With r²SCAN, we obtain for TaN [P-6m2] (WC-type structure, in compression along [10-10], other stresses relaxed) a ΔV/V_0 at a compressive strain of 0.8% of -0.5 %, a ΔV/V_0 at a compressive strain of 2% of -1.2 %, a ΔV/V_0 at a compressive strain of 4% of -2.3 %, a ΔV/V_0 at a compressive strain of 6% of -3.4 %, a ΔV/V_0 at a compressive strain of 8% of -4.5 % and a ΔV/V_0 at a compressive strain of 10% of -5.5 %.
Calculations on hexagonal zinc monoxide [P6_3mc, No. 186] (wurtzite structure, in shear on (0001) along [2-1-10], other stresses relaxed) with r²SCAN yield a change in volume when sheared to 1.4% strain of 0.0 %, a change in volume when sheared to 3.5% strain of -0.1 %, a change in volume when sheared to 7% strain of -0.2 %, a change in volume when sheared to 10.5% strain of -0.5 %, a change in volume when sheared to 14% strain of -0.9 % and a change in volume when sheared to 17.5% strain of -1.5 %.
Calculations on Ta [Im-3m] (in uniaxial strain normal to (111), lateral lattice held) with r²SCAN (remark: past the first instability in r2SCAN) yield a ΔV/V_0 at 27% tensile strain of 27.0 %, a ΔV/V_0 at 30% tensile strain of 30.0 %, a ΔV/V_0 at 33% tensile strain of 33.0 %, a ΔV/V_0 at 36% tensile strain of 36.0 %, a ΔV/V_0 at 39% tensile strain of 39.0 % and a ΔV/V_0 at 42% tensile strain of 42.0 %.
Calculations on tetragonal tungsten silicide [I4/mmm, No. 139] (C11b structure, under a constant hydrostatic tension of 2 GPa, in shear on (110) along [1-11], other stresses relaxed, stress and strain counted from the hydrostatic state) with r²SCAN yield a change in volume when sheared to 21% strain of 2.8 %, a change in volume when sheared to 24.5% strain of 3.7 % and a change in volume when sheared to 28% strain of 4.7 %.
With r²SCAN, we obtain for an ordered alloy with Ge on 1 of 8 Si sites in Si [Fd-3m] (neutral Si7Ge cell of symmetry P-43m, in tension along [111], other stresses relaxed) a ΔV/V_0 at 1% tensile strain of 0.7 %, a ΔV/V_0 at 2.5% tensile strain of 1.7 %, a ΔV/V_0 at 5% tensile strain of 3.5 %, a ΔV/V_0 at 7.5% tensile strain of 5.4 %, a ΔV/V_0 at 10% tensile strain of 7.4 % and a ΔV/V_0 at 12.5% tensile strain of 9.5 %.
With r²SCAN, we obtain for hexagonal zirconium boride [P6/mmm, No. 191] (AlB2-type structure, in shear on (0001) along [1-100], other stresses relaxed) a change in volume when sheared to 21% strain of 4.6 %.
Calculations on cubic indium monophosphide [F-43m, No. 216] (in compression along [111], other stresses relaxed) with r²SCAN yield a ΔV/V_0 at a compressive strain of 0.8% of -0.5 %, a ΔV/V_0 at a compressive strain of 2% of -1.1 %, a ΔV/V_0 at a compressive strain of 4% of -2.1 %, a ΔV/V_0 at a compressive strain of 6% of -3.2 %, a ΔV/V_0 at a compressive strain of 8% of -4.2 % and a ΔV/V_0 at a compressive strain of 10% of -5.2 %.
With r²SCAN, we obtain for tetragonal moly disilicide [I4/mmm, No. 139] (C11b structure, under a constant hydrostatic pressure of 8 GPa, in tension along [100], other stresses relaxed, stress and strain counted from the hydrostatic state) (remark: past the first instability in r2SCAN) a ΔV/V_0 at 15% tensile strain of 8.8 %, a ΔV/V_0 at 16% tensile strain of 9.2 %, a ΔV/V_0 at 17.5% tensile strain of 9.2 % and a ΔV/V_0 at 20% tensile strain of 8.0 %.
With r²SCAN, we obtain for Al [Fm-3m] (in compression along [110], other stresses relaxed) a ΔV/V_0 at a compressive strain of 12% of -5.1 %.
Calculations on ordered C-for-Al substitution (1 per 8 Al sites) in aluminium nitride [P6_3mc, No. 186] (wurtzite structure, neutral Al7CN8 cell of symmetry P3m1, in tension along [0001], other stresses relaxed) with r²SCAN (remark: run without spin, though a magnetic state lies lower at the highest stress) yield a ΔV/V_0 at 8.4% tensile strain of 5.7 %.
Calculations on Ir [Fm-3m] (in uniaxial strain normal to (110), lateral lattice held) with r²SCAN yield a ΔV/V_0 at 1.2% tensile strain of 1.2 %, a ΔV/V_0 at 3% tensile strain of 3.0 %, a ΔV/V_0 at 6% tensile strain of 6.0 % and a ΔV/V_0 at 9% tensile strain of 9.0 %.
With r²SCAN, we obtain for trigonal silicon(IV) oxide [P3_121, No. 152] (α-quartz structure, in uniaxial strain normal to (0001), lateral lattice held) a ΔV/V_0 at 1.2% tensile strain of 1.2 %, a ΔV/V_0 at 3% tensile strain of 3.0 %, a ΔV/V_0 at 6% tensile strain of 6.0 %, a ΔV/V_0 at 9% tensile strain of 9.0 %, a ΔV/V_0 at 12% tensile strain of 12.0 % and a ΔV/V_0 at 13.5% tensile strain of 13.5 %.
With r²SCAN, we obtain for cubic ruthenium monoaluminide [Pm-3m, No. 221] (in biaxial tension in (111), equal strains in the plane, free along its normal) (remark: run without spin, though a magnetic state lies lower at the highest stress) a relative volume change at 0.8% biaxial strain of 1.1 %, a relative volume change at 2% biaxial strain of 2.8 %, a relative volume change at 4% biaxial strain of 5.8 %, a relative volume change at 6% biaxial strain of 9.1 % and a relative volume change at 8% biaxial strain of 12.5 %.
Calculations on GaAs [F-43m] (in tension along [100], other stresses relaxed) with r²SCAN yield a ΔV/V_0 at 15% tensile strain of 7.8 %, a ΔV/V_0 at 17.5% tensile strain of 9.5 %, a ΔV/V_0 at 20% tensile strain of 11.3 %, a ΔV/V_0 at 22.5% tensile strain of 13.0 %, a ΔV/V_0 at 25% tensile strain of 14.6 % and a ΔV/V_0 at 27.5% tensile strain of 16.0 %.
Calculations on cubic cobalt disilicide [Fm-3m, No. 225] (fluorite-type structure, under a constant hydrostatic pressure of 8 GPa, in shear on (001) along [110], other stresses relaxed, stress and strain counted from the hydrostatic state) with r²SCAN yield a change in volume when sheared to 1.4% strain of 0.0 %, a change in volume when sheared to 3.5% strain of 0.0 %, a change in volume when sheared to 7% strain of 0.1 % and a change in volume when sheared to 10.5% strain of 0.2 %.
Calculations on NiSi [Pnma] (MnP-type structure, axes b < a < c, in biaxial tension in (010), equal strains in the plane, free along its normal) with r²SCAN yield a relative volume change at 4% biaxial strain of 1.1 %, a relative volume change at 6% biaxial strain of 1.4 %, a relative volume change at 8% biaxial strain of 1.5 %, a relative volume change at 10% biaxial strain of 2.4 %, a relative volume change at 12% biaxial strain of 3.8 % and a relative volume change at 14% biaxial strain of 5.4 %.
Calculations on Al2O3 [R-3c] (corundum-type structure, in tension along [2-1-13], other stresses relaxed) with r²SCAN yield a ΔV/V_0 at 1% tensile strain of 0.6 %, a ΔV/V_0 at 2.5% tensile strain of 1.5 %, a ΔV/V_0 at 5% tensile strain of 3.0 %, a ΔV/V_0 at 7.5% tensile strain of 4.6 %, a ΔV/V_0 at 8.8% tensile strain of 5.4 % and a ΔV/V_0 at 10% tensile strain of 6.2 %.
Calculations on rhombohedral lithium metaniobate [R3c, No. 161] (LiNbO3-type structure, in shear on (11-20) along [1-100], other stresses relaxed) with r²SCAN yield a change in volume when sheared to 1.4% strain of 0.0 %, a change in volume when sheared to 3.5% strain of 0.1 %, a change in volume when sheared to 7% strain of 0.3 %, a change in volume when sheared to 10.5% strain of 0.8 %, a change in volume when sheared to 14% strain of 1.5 % and a change in volume when sheared to 15.8% strain of 2.0 %.
With r²SCAN, we obtain for hexagonal elemental ruthenium [P6_3/mmc, No. 194] (in shear on (10-10) along [0001], other stresses relaxed) a change in volume when sheared to 14.9% strain of 1.3 %, a change in volume when sheared to 15.8% strain of 1.4 % and a change in volume when sheared to 17.5% strain of 1.6 %.
With r²SCAN, we obtain for HfO2 [P21/c] (baddeleyite structure, axes a < b < c, β = 100°, in shear on (110) along [001], other stresses relaxed) (remark: past the peak, where the crystal may have given way) a change in volume when sheared to 14% strain of 1.0 %.
With r²SCAN, we obtain for cubic titanium(III) nitride [Fm-3m, No. 225] (in compression along [111], other stresses relaxed) a ΔV/V_0 at a compressive strain of 0.8% of -0.4 %, a ΔV/V_0 at a compressive strain of 2% of -1.0 %, a ΔV/V_0 at a compressive strain of 4% of -2.0 %, a ΔV/V_0 at a compressive strain of 6% of -2.8 %, a ΔV/V_0 at a compressive strain of 8% of -3.7 % and a ΔV/V_0 at a compressive strain of 10% of -4.7 %.
With r²SCAN, we obtain for cubic scandium trialuminide [Pm-3m, No. 221] (L12 structure, in shear on (111) along [11-2], other stresses relaxed) a change in volume when sheared to 21% strain of 2.5 %, a change in volume when sheared to 22.8% strain of 2.8 % and a change in volume when sheared to 24.5% strain of 3.0 %.
With r²SCAN, we obtain for monoclinic gallium sesquioxide [C2/m, No. 12] (β-gallia-type structure, axes b < c < a, β = 104°, in uniaxial strain normal to (100), lateral lattice held) (remark: past the first instability in r2SCAN) a ΔV/V_0 at 9% tensile strain of 9.0 %, a ΔV/V_0 at 9.8% tensile strain of 9.7 %, a ΔV/V_0 at 10.5% tensile strain of 10.5 % and a ΔV/V_0 at 12% tensile strain of 12.0 %.
Calculations on cubic magnesium monoxide [Fm-3m, No. 225] (in shear on (001) along [100], other stresses relaxed) with r²SCAN yield a change in volume when sheared to 1.4% strain of 0.0 %, a change in volume when sheared to 3.5% strain of 0.0 %, a change in volume when sheared to 7% strain of 0.0 %, a change in volume when sheared to 10.5% strain of 0.1 %, a change in volume when sheared to 14% strain of 0.3 % and a change in volume when sheared to 17.5% strain of 0.8 %.
Calculations on cubic carbon [Fd-3m, No. 227] (in tension along [110], other stresses relaxed) with r²SCAN yield a ΔV/V_0 at 15% tensile strain of 13.1 % and a ΔV/V_0 at 17.5% tensile strain of 15.2 %.
With r²SCAN, we obtain for cubic carborundum [F-43m, No. 216] (in shear on (111) along [-1-12], other stresses relaxed) a change in volume when sheared to 21% strain of 0.0 %, a change in volume when sheared to 24.5% strain of 0.1 %, a change in volume when sheared to 28% strain of 0.4 %, a change in volume when sheared to 30.4% strain of 0.7 %, a change in volume when sheared to 31.5% strain of 0.8 % and a change in volume when sheared to 32.4% strain of 1.1 %.
With r²SCAN, we obtain for hexagonal trisilicon tetranitride [P6_3/m, No. 176] (β-Si3N4-type structure, in compression along [2-1-10], other stresses relaxed) (remark: the structure may change to another form before the highest stress) a ΔV/V_0 at a compressive strain of 18.5% of -9.1 %, a ΔV/V_0 at a compressive strain of 19% of -9.5 %, a ΔV/V_0 at a compressive strain of 20% of -10.2 %, a ΔV/V_0 at a compressive strain of 22% of -11.6 %, a ΔV/V_0 at a compressive strain of 24% of -13.1 % and a ΔV/V_0 at a compressive strain of 25% of -13.8 %.
Calculations on cubic germanium [Fd-3m, No. 227] (under a constant hydrostatic tension of 2 GPa, in tension along [100], other stresses relaxed, stress and strain counted from the hydrostatic state) with r²SCAN yield a ΔV/V_0 at 30% tensile strain of 19.8 % and a ΔV/V_0 at 32.5% tensile strain of 19.5 %.
With r²SCAN, we obtain for cubic molybdenum [Im-3m, No. 229] (in uniaxial strain normal to (111), lateral lattice held) (remark: past the first instability in r2SCAN) a ΔV/V_0 at 15% tensile strain of 15.0 %, a ΔV/V_0 at 18% tensile strain of 18.0 %, a ΔV/V_0 at 21% tensile strain of 21.0 %, a ΔV/V_0 at 24% tensile strain of 24.0 %, a ΔV/V_0 at 27% tensile strain of 27.0 % and a ΔV/V_0 at 30% tensile strain of 30.0 %.
Calculations on cubic zirconium(III) nitride [Fm-3m, No. 225] (in tension along [100], other stresses relaxed) with r²SCAN (remark: past the first instability in r2SCAN) yield a ΔV/V_0 at 10% tensile strain of 6.9 %, a ΔV/V_0 at 12.5% tensile strain of 8.6 % and a ΔV/V_0 at 15% tensile strain of 10.2 %.
Calculations on cubic gallium monophosphide [F-43m, No. 216] (in tension along [110], other stresses relaxed) with r²SCAN yield a ΔV/V_0 at 15% tensile strain of 7.3 %, a ΔV/V_0 at 17.5% tensile strain of 8.2 %, a ΔV/V_0 at 20% tensile strain of 9.1 %, a ΔV/V_0 at 22.5% tensile strain of 9.9 %, a ΔV/V_0 at 25% tensile strain of 9.9 % and a ΔV/V_0 at 27.5% tensile strain of 9.8 %.
With r²SCAN, we obtain for hexagonal gallium mononitride [P6_3mc, No. 186] (wurtzite structure, in shear on (0001) along [2-1-10], other stresses relaxed) a change in volume when sheared to 21% strain of -1.0 %, a change in volume when sheared to 24.5% strain of -1.4 %, a change in volume when sheared to 28% strain of -1.9 %, a change in volume when sheared to 31.5% strain of -2.6 % and a change in volume when sheared to 35% strain of -3.4 %.